| Compound | Symmetry | System | Functional | Result |
|---|---|---|---|---|
| Ta5Mo6Fe | Immm | - | r2SCAN meta-GGA | volume per atom 16.2 A^3/atom |
| TmMn6Sn6 | P6/mmm | (10-11) surface | r2SCAN meta-GGA | workfunction 4.36 eV |
| C4N4Te (102) | P212121 | - | r²SCAN+rVV10 | E_surf 0.21 J/m2 |
| LiSiBO4 | I-4 | (112) surface | r²SCAN+rVV10 | E_surf 1.45 J/m2 |